Formula, Case, Method, Remark, Shortest bond length Au-Au [Å], Longest bond length Au-Au [Å], Bond length Au-C (to the adsorbate) [Å]
clean Au(111) surface, "surface Au atom (bonded to 9 Au, and to C of the adsorbate; 0.2 Å above the adsorbate-free surface's top heavy atom) beside the adsorbed product of the step AlMe3 → AlMe2* + Me*, coverage 0.86 per nm²", r2SCAN+rVV10, the real surface's full reconstruction is left out; the product may have lower forms, 2.92, 3.02, 2.11